Simulation summary

With r2SCAN+rVV10, we obtain for NpTlH2F8 (P-1) a formation energy of -2.69 eV atom⁻¹.

With r2SCAN+rVV10, we obtain for YH2Cl (R-3m) an ab-plane hole mass of 0.17 m₀.

Calculations on CaScZn2 intermetallic (P4/mmm) with DFT (r2SCAN) yield a bulk elastic modulus of 55 GPa.

Calculations on Ag2PdF4 (I4/mmm) with r2SCAN shifted to the HSE06 gap yield a photon energy hν at the 1 per micron onset of direct absorption of 3.87 eV, a calculated offset of the absorption onset above the band gap of 0.57 eV, a photon energy hν at the 10 per micron onset of direct absorption of 3.97 eV, a direct absorption coefficient at 589 nm of 0.00 per μm and an ideal solar cell efficiency η (thickness L = 0.5 μm, direct absorption) of 0.2 %.

Calculations on Bi3TiNbO9 (bismuth titanium niobate) (I4mm) with r2SCAN shifted to the HSE06 gap yield an ordinary-ray index of refraction at a wavelength of 589 nm of 2.56 and a nc(589 nm) of 2.45.

With r2SCAN+rVV10, we obtain for the sodium lead neptunium chloride Na2PbNpCl8 (P2/m) a [101] hole mass of 0.34 m₀ and a hole effective mass along [010] of 5.0 m₀.

With DFT (r2SCAN), we obtain for Dy2Ni12P7 (P-6) a width of the hyperbolic frequency range of 0.00 eV and a ⟨ε2^inter⟩ (800–2500 nm) of 42.

With DFT (r2SCAN), we obtain for Y2W2Si2C (C2/m) an abs. cross section per particle volume (small sphere in water, 400–700 nm) of 14 μm²/μm³ and an abs. cross section per particle volume (small sphere in water, 700–1350 nm) of 5.4 μm²/μm³.

Calculations on the hafnium zirconium tantalum nitride Hf3Zr3TaN8 (R-3m) with DFT (r2SCAN) yield a V/N of 12.3 Å^3/atom.

Calculations on the lanthanum platinum silicide La3Pt4Si4 (Immm) with DFT (r2SCAN) yield an avg. Bader vol. (La) of 20.9 Å^3, an avg. Bader vol. (Pt) of 24.5 Å^3 and an avg. Bader vol. (Si) of 16.1 Å^3.

Calculations on BiZnCl5 (C2/c) with r2SCAN+rVV10 yield an avg. Bader vol. (Bi) of 20.4 Å^3, an avg. Bader vol. (Zn) of 12.8 Å^3 and an avg. Bader vol. (Cl) of 33.3 Å^3.

With DFT (r2SCAN), we obtain for LaAg(SO4)2 (P-3m1) a first-neighbor distance r(S–O) of 1.48 Å, a first-neighbor distance r(Ag–O) of 2.48 Å and a first-neighbor distance r(La–O) of 2.53 Å.

Calculations on CePdAl intermetallic (P-62m) with DFT (r2SCAN) yield an avg. Bader vol. (Ce) of 21.1 Å^3, an avg. Bader vol. (Pd) of 26.9 Å^3 and an avg. Bader vol. (Al) of 15.2 Å^3.

Calculations on Cu2Ba2SbO6 (C2/m) with DFT (r2SCAN) yield an average spin moment per Cu atom including induced moments of 0.50 Bohr magnetons.

With DFT (r2SCAN), we obtain for Rh2GaAl (P4/mmm) a bare Drude plasma energy of 5.00 eV, a first (lowest) plasmon energy of 19.92 eV, a percentage of solar radiation absorbed by an opaque slab of 49 %, a daylight transmittance of a 10 nm film of 33 %, a width of the hyperbolic frequency range of 0.00 eV and a ⟨ε2^inter⟩ (800–2500 nm) of 17.

Calculations on the barium indium phosphide BaInP (P3m1) with r2SCAN+rVV10 yield a CBM effective mass of 0.78 m₀.

With DFT (r2SCAN), we obtain for Ta2NbGa intermetallic (P4/mmm) an imaginary part of the interband dielectric function at 3 eV of 19 and an imaginary part of the interband dielectric function at 5 eV of 12.

With DFT (r2SCAN), we obtain for the lithium barium uranium sulfide Li2BaU2S7 (I4/mmm) a net magnetic moment μ of 0.00 μB per atom.

With DFT (r2SCAN), we obtain for V3WMo8 intermetallic (Immm) an imaginary part of the interband dielectric function at 3 eV of 21 and an imaginary part of the interband dielectric function at 5 eV of 18.

Calculations on the ytterbium rhenium oxide Yb5Re2O12 (C2/m) with DFT (r2SCAN) yield a Fermi-level density of states of 0.56 per eV per atom.

With r2SCAN+rVV10, we obtain for CdPuO2(TeO3)2 (C2/m) a magnetic moment at the Pu site of 1.65 Bohr magnetons.

Calculations on KLi2ScCl6 (R3) with DFT (r2SCAN) yield a Vzz at the K nucleus of 0.91 ×10²¹ V/m², a K quadrupolar asymmetry parameter ηQ of 0.00, a K quadrupolar coupling magnitude of 1.33 MHz, a K NQR frequency ν_NQR (highest line) of 0.667 MHz, a Vzz at the Sc nucleus of -0.048 ×10²¹ V/m² and a Sc quadrupolar asymmetry parameter ηQ of 0.00.

With DFT (r2SCAN), we obtain for the cesium americium oxide Cs2AmO4 (I4/mmm) a net magnetic moment μ of 0.00 μB per atom.

With DFT (r2SCAN), we obtain for FeIr3Al4 intermetallic (P4/mmm) a first-neighbor distance r(Fe–Al) of 2.47 Å and a first-neighbor distance r(Ir–Al) of 2.57 Å.